Crystal & Symmetry & Method & Remark & Formation energy [eV/atom] \\
\hline
LiCdSeH & R-3m & r2SCAN+rVV10 & doubtful: it includes the strain energy of another functional's geometry & -0.54 \\
InPt₄ & No. 74 & PET-OMat-S (machine-learned potential) & - & -0.23 \\